Simulation summary

rhombohedral Na2ScO6I (R-3, no. 148) was studied in MACE-MPA-0 (machine-learned potential) (remark: without LO-TO splitting), where its highest optical phonon frequency at Γ equals 732 cm-1.
Within vdW-DF3-opt1, hexagonal BaPdGa (P-6m2, no. 187) is found to have a volume of 26.1 A^3/atom.
Within PBEsol, FeCo2GaC (P4/mmm) is found to have a volume of 10.1 A^3/atom.
Within PBEsol, Li2ScBS4 (I-4) (remark: without LO-TO splitting) is found to have a highest optical phonon frequency at Γ of 599 cm-1.
monoclinic ScGaAl2N4 (Pm, no. 6) was studied in r²SCAN, where its volume equals 11.6 A^3/atom.
ilmenite-type LiNbO3 (R-3, no. 148) ((11-20) biaxial strain, ε = +2%) was studied in r²SCAN, where its minimum optical phonon frequency ω_min at the Γ point (imaginary modes negative) equals 133.9 cm-1.
YRh2PtB (P4/mmm) was studied in PET-OMat-S (machine-learned potential), where its formation energy from the elements equals -0.84 eV/atom.
Within rVV10, CaCuPtSi2 (I-4m2) (-1.2% biaxial strain in the (001) plane) is found to have a volume of 17.1 A^3/atom.
Within HSE06, cubic ZnTe (F-43m, no. 216) is found to have a calculated minimum direct band gap of 2.250 eV. Experiment gives it a band gap of 2.2 eV (cubic, 298 K).
Within HSE06, trigonal Te (P3121, no. 152) (P = 2 GPa) is found to have a calculated minimum direct band gap of 0.524 eV. In experiments on Te (P3121) at ambient pressure, the band gap is 0.33 eV (298 K).
eta-Mn3N2 (I4/mmm) was studied in PET-OMat-S (machine-learned potential), where its volume equals 9.7 A^3/atom.
Within PBEsol, tetragonal Rb2PdF5 (P4/mmm, no. 123) (+2.4% biaxial strain parallel to (100), zero out-of-plane strain) is found to have a density of states N(E) averaged over approximately E_F ± 0.2 eV of 0.072 states/eV per atom, a strain energy of 5.319 meV atom⁻¹ and a mean in-plane stress (negative in compression) of 1.719 GPa.